gaseous Zr(OMe)4(PH3)⁻, doublet, anion of: tetramethoxo(phosphine)zirconium / ωB97X-D3(BJ) (remark: the ion is at best metastable) / largest ∠O–Zr–P: 142 degrees